We ran PBEsol on HSE06 geometries on the (Si<sub>N</sub> + V<sub>N</sub>) complex in β-Si<sub>3</sub>N<sub>4</sub> (charge +1, spin 1/2, on the N site with 3 Si at a mean 1.73 Å and the N site with 3 Si at a mean 1.74 Å, about C1 symmetry, nucleus: N with 3 Si at 1.71 to 1.73 Å, 1.73 Å from the atom with the most spin) and found that its isotropic ¹⁴N hyperfine coupling a is 17.8 MHz, its axial ¹⁴N hyperfine coupling b (A∥ = a + 2b) is 2.35 MHz, its quadrupole coupling eQVzz/h of ¹⁴N is -1.98 MHz and its net spin on the atom (in its Voronoi cell) is 0.050 electrons.
We ran PBEsol on HSE06 geometries on As on N's site in wurtzite AlN (P63mc) (charge +2, spin 1, about Cs symmetry, nucleus: N with 4 Al at 1.86 to 1.92 Å, 3.01 Å from the atom with the most spin, mean of 2 alike) and found that its isotropic ¹⁴N hyperfine coupling a is 4.39 MHz, its axial ¹⁴N hyperfine coupling b (A∥ = a + 2b) is 2.83 MHz, its quadrupole coupling eQVzz/h of ¹⁴N is -0.40 MHz and its net spin on the atom (in its Voronoi cell) is 0.111 electrons.